Calculated properties

HSE06 run on TaVGe in P-62m, Ti substituting for V, 1 in 9 finished: DOS near E_F (about ±0.4 eV) = 0.201 states/eV per atom, spin polarization near E_F = 3.74 %, total spin moment m_s of the cell = 11.92 μ_B, highest spin moment of any atom = 1.723 μ_B
rev-vdW-DF2 run on MnP-type palladium monosilicide in No. 62 (remark: doubtful: it includes the strain energy of another functional's geometry) finished: formation energy per atom = -0.53 eV/atom [experiment: formation enthalpy -54 kJ/mol, or -0.28 eV/atom]
PET-OMAD-S (machine-learned potential) run on AgLa3N in No. 63, Vac(La)^0 defect (14-fold site), 30-atom supercell, referenced to the pure elements finished: defect formation energy = 1.43 eV
PBEsol run on CdCu2SiSe2Te2 in No. 42 finished: Voigt–Reuss–Hill shear modulus = 23.63 GPa, Hill Young's modulus E_H = 62.85 GPa, ν (Hill average) = 0.330
HSE06 run on ordered Cd0.5Zn0.5S0.5Se0.5 in No. 25, Ga(Zn) defect (site 2 of 3), 1/6 substitution finished: ΔE_sub = 1.64 eV
HSE06 run on Sr3Al2MoO9 in P-3m1, neutral Mo-on-Al antisite, 45-atom cell, from the pure elements (remark: doubtful: it includes the strain energy of another functional's geometry) finished: defect formation energy = 3.30 eV
MACE-MPA-0 (machine-learned potential) run on cubic indium nitride, Cr(In) defect, 1/16 substitution finished: ΔE_sub = 0.17 eV
HISS run on AgRbH2Br4 in No. 23 finished: theoretical lowest direct bandgap = 4.910 eV
HSE06 run on Na3Sr3Sb2Bi, (10-10) film, about 14 Å thick (on the ordered crystal's own axes), with Ba for the outermost Sr finished: theoretical band-gap energy = 0.88 eV
r2SCAN run on ordered In0.375Ga0.625As in No. 160, Vac(As)^0 defect (site 6 of 8), supercell of 48 atoms (remark: doubtful: the cells may differ in a second way, such as a distortion that only some of them made, so their differences needn't come from the stated change) finished: average outward displacement of the defect's nearest neighbors = -0.098 Å, largest displacement magnitude among host-lattice atoms = 0.659 Å
HSE06 run on Bi2HgSn2(100) slab in No. 2, 4.4 Å thick layer (remark: doubtful: it includes the strain energy of another functional's geometry) finished: surface energy γ = 0.27 J/m2
PBEsol run on calcium nitride in No. 167, Zn(Ca) defect, 1/18 substitution finished: ΔE_sub = 1.44 eV
r2SCAN run on BiLaO3 in No. 148, Vac(Bi)^0 defect, supercell of 30 atoms finished: theoretical largest eigenvalue gap in the neighborhood of the Fermi level = 1.570 eV, theoretical HOMO-LUMO energy gap ΔE_HL = 0.509 eV
PET-MAD-S 1.6 (machine-learned potential) run on AuPdPt4 in No. 123, Pt(Au)^0 defect, 24-atom supercell, referenced to the pure elements finished: defect formation energy = -0.09 eV
r2SCAN run on NbIr2Cu, (100) film, about 8 Å thick ({110} on the underlying tetragonal axes) finished: DOS near E_F (about ±0.2 eV) = 0.805 states/eV per atom
PET-MAD-S 1.6 (machine-learned potential) run on Sn6PtSr2 in No. 164 finished: incompressibility = 41 GPa